Computed values

formula  case  functional  forming H–Br bond length [Å]  Mayer bond order of the developing hydrogen–bromine bond
transition state for conversion of W(NH2)2Br3 and NH3 into W(NH2)3Br2 and HBr by homogeneous vapor-phase protonolysis  doublet PES  ωB97X-D3(BJ)  1.59  0.68